Computed values

| compound | system | theory | remark | result |
|---|---|---|---|---|
| GaAs (F-43m) with Sn replacing 3.12% of the As atoms (6.9×10²⁰ cm⁻³) | periodic array of neutral dopants, at the undoped r2SCAN lattice, no spin-orbit coupling | HSE06 on r2SCAN geometries | not checked against measurements | impurity scattering potential for holes (rms matrix element times cell volume) at q = 0.55 Å⁻¹ and 0.27 eV from the valence band edge 160 eV Å³ |
| AlAs (F-43m) with Mg replacing 3.12% of the Al atoms (6.8×10²⁰ cm⁻³) | periodic array of neutral dopants, at the undoped r2SCAN lattice, no spin-orbit coupling | TASK on r2SCAN geometries | not checked against measurements | impurity scattering potential for holes (rms matrix element times cell volume) at q = 0.55 Å⁻¹ and 0.17 eV from the valence band edge 61 eV Å³ |
| GaAlAs2:Mg (P-4m2, [Mg] = 3.4×10²⁰ cm⁻³, 3.12% of Al sites) | ordered alloy, periodic array of neutral dopants, at the undoped r2SCAN lattice, no spin-orbit coupling | LAK on r2SCAN geometries | not checked against measurements | impurity scattering potential for holes (rms matrix element times cell volume) at q = 0.48 Å⁻¹ and 0.17 eV from the valence band edge 42 eV Å³ |
| Si3Ge:Ga (P-4m2, [Ga] = 2.5×10²⁰ cm⁻³, 0.694% of Si sites) | ordered alloy, periodic array of neutral dopants, site beside 2 Si and 2 Ge, at the undoped r2SCAN lattice, site symmetry mm2, no spin-orbit coupling | DFT (r2SCAN) | not checked against measurements; another form is close in energy, and other methods may prefer it | impurity scattering potential for holes (rms matrix element times cell volume) at q = 0.40 Å⁻¹ and 0.08 eV from the valence band edge 200 eV Å³ |
| InSb (F-43m) with Cd on 3.12% of the In sites (4.5×10²⁰ cm⁻³) | periodic array of neutral dopants, at the undoped r2SCAN+rVV10 lattice, no spin-orbit coupling | HSE06 on r2SCAN geometries | not checked against measurements | impurity scattering potential for holes (rms matrix element times cell volume) at q = 0.48 Å⁻¹ and 0.25 eV from the valence band edge 50 eV Å³ |
| GaAlAs2:Zn (P-4m2, [Zn] = 3.4×10²⁰ cm⁻³, 3.12% of Ga sites) | ordered alloy, periodic array of neutral dopants, at the undoped r2SCAN lattice, no spin-orbit coupling | LAK on r2SCAN geometries | not checked against measurements | impurity scattering potential for holes (rms matrix element times cell volume) at q = 0.48 Å⁻¹ and 0.17 eV from the valence band edge 49 eV Å³ |
| GaSb (space group F-43m) doped with Zn to 1.1×10²¹ cm⁻³ (6.25% substitution of Ga) | periodic array of neutral dopants, at the undoped r2SCAN+rVV10 lattice, no spin-orbit coupling | HSE06 on r2SCAN geometries | not checked against measurements | impurity scattering potential for holes (rms matrix element times cell volume) at q = 0.73 Å⁻¹ and 0.32 eV from the valence band edge 63 eV Å³ |
| InSb (F-43m) with C replacing 1.56% of the Sb atoms (2.3×10²⁰ cm⁻³) | periodic array of neutral dopants, at the undoped r2SCAN+rVV10 lattice, no spin-orbit coupling | DFT (r2SCAN) | not checked against measurements; the doped cell's gap is inverted | impurity scattering potential for holes (rms matrix element times cell volume) at q = 0.42 Å⁻¹ and 0.18 eV from the valence band edge 13 eV Å³ |
| InP (F-43m) with Mn replacing 3.12% of the In atoms (6.1×10²⁰ cm⁻³) | periodic array of neutral dopants, at the undoped r2SCAN+rVV10 lattice, site symmetry -43m, no spin-orbit coupling | TASK on r2SCAN geometries | not checked against measurements | impurity scattering potential for holes (rms matrix element times cell volume) at q = 0.53 Å⁻¹ and 0.23 eV from the valence band edge 100 eV Å³ |
| BP (space group F-43m) doped with Si to 2.7×10²¹ cm⁻³ (6.25% substitution of P) | periodic array of neutral dopants, at the undoped r2SCAN lattice, no spin-orbit coupling | HSE06 on r2SCAN geometries | not checked against measurements | impurity scattering potential for holes (rms matrix element times cell volume) at q = 0.98 Å⁻¹ and 0.48 eV from the valence band edge 89 eV Å³ |
| GaP (F-43m) with Ge replacing 3.12% of the P atoms (7.7×10²⁰ cm⁻³) | periodic array of neutral dopants, at the undoped r2SCAN lattice, no spin-orbit coupling | LAK on r2SCAN geometries | not checked against measurements | impurity scattering potential for holes (rms matrix element times cell volume) at q = 0.58 Å⁻¹ and 0.27 eV from the valence band edge 130 eV Å³ |
| GaAlAs2:C (P-4m2, [C] = 3.4×10²⁰ cm⁻³, 1.56% of As sites) | ordered alloy, periodic array of neutral dopants, at the undoped r2SCAN lattice, no spin-orbit coupling | TASK on r2SCAN geometries | not checked against measurements | impurity scattering potential for holes (rms matrix element times cell volume) at q = 0.48 Å⁻¹ and 0.17 eV from the valence band edge 9 eV Å³ |
| AlAs (F-43m) with Zn replacing 3.12% of the Al atoms (6.8×10²⁰ cm⁻³) | periodic array of neutral dopants, at the undoped r2SCAN lattice, no spin-orbit coupling | TASK on r2SCAN geometries | not checked against measurements | impurity scattering potential for holes (rms matrix element times cell volume) at q = 0.55 Å⁻¹ and 0.17 eV from the valence band edge 71 eV Å³ |
| InSb (F-43m) with Mg replacing 3.12% of the In atoms (4.5×10²⁰ cm⁻³) | periodic array of neutral dopants, at the undoped r2SCAN+rVV10 lattice, no spin-orbit coupling | HSE06 on r2SCAN geometries | not checked against measurements | impurity scattering potential for holes (rms matrix element times cell volume) at q = 0.48 Å⁻¹ and 0.25 eV from the valence band edge 21 eV Å³ |
| InSb (F-43m) with Ge replacing 1.56% of the Sb atoms (2.3×10²⁰ cm⁻³) | periodic array of neutral dopants, at the undoped r2SCAN+rVV10 lattice, no spin-orbit coupling | DFT (r2SCAN) | not checked against measurements | impurity scattering potential for holes (rms matrix element times cell volume) at q = 0.42 Å⁻¹ and 0.18 eV from the valence band edge 47 eV Å³ |